Calculated properties

| formula | space group | theory | E<sub>f</sub> [eV per atom] |
|---|---|---|---|
| C<sub>12</sub>H<sub>12</sub>AuClF<sub>6</sub>N<sub>3</sub>P | No. 2 | r2SCAN+rVV10 | -0.60 |
| lanthanum zinc germanide (La<sub>2</sub>ZnGe<sub>2</sub>) | No. 12 | r2SCAN | -0.83 |
| Ba<sub>2</sub>H<sub>2</sub>Po | No. 139 | r2SCAN+rVV10 | -1.16 |
| Cs2UCl4F2 | P-1 | r2SCAN+U | -2.75 |
| Ga<sub>2</sub>Cu<sub>2</sub>PdIrTi<sub>2</sub> | No. 115 | r2SCAN | -0.52 |
| cesium silver aluminum bromide (CsAgAl<sub>2</sub>Br<sub>8</sub>) | No. 147 | r2SCAN+rVV10 | -1.32 |
| barium scandium niobium oxide (Ba<sub>3</sub>Sc<sub>2</sub>NbO<sub>9</sub>) | No. 164 | r2SCAN | -3.30 |
| niobium vanadium carbide (NbV<sub>5</sub>C<sub>3</sub>) | No. 12 | r2SCAN | -0.47 |
| V-Co-Rh compound V<sub>2</sub>Co<sub>3</sub>Rh<sub>3</sub> | No. 47 | r2SCAN | -0.23 |
| La-Ag-Ga compound La<sub>3</sub>Ag<sub>3</sub>Ga<sub>8</sub> | No. 71 | r2SCAN | -0.55 |
| Zr-Zn-In compound Zr<sub>4</sub>Zn<sub>3</sub>In | No. 123 | r2SCAN | -0.32 |
| Ba-Mg-Au-Sn compound Ba<sub>2</sub>MgAu<sub>3</sub>Sn<sub>4</sub> | No. 115 | r2SCAN | -0.64 |